Simulation summary

- orthorhombic K₄IBr₂Cl (Imma): r²SCAN + SOC valence-band spin-splitting energy 0.00 meV, valence-band spin-splitting constant 0.00 eV Å, conduction band spin-splitting energy 0.00 meV, linear spin-splitting coefficient of the conduction band 0.00 eV Å
- trigonal KAgTeF₆ (P3): DFT (r2SCAN) distance to the convex hull 49 meV/atom, cohesive energy (E_coh) 3.46 eV per atom, volumetric mass density 4.60 g/cm3, SOC-corrected formation energy -2.202 eV per atom